Computed values

With DFT (r2SCAN), we obtain for lanthanum gallium oxide (La₄Ga₂O) in #139 a net magnetization of 0.00 Bohr magnetons per atom.

Calculations on titanium indium carbide (Ti₃InC₂) in #194 with DFT (PBEsol) yield a net magnetization of 0.00 Bohr magnetons per atom.

Calculations on Hf2SiSe2 in R-3m with r2SCAN+rVV10 yield a net magnetization of 0.00 Bohr magnetons per atom.

Calculations on Ca₄GeN₄ in #14 with DFT (r2SCAN) yield a net magnetization of 0.00 Bohr magnetons per atom.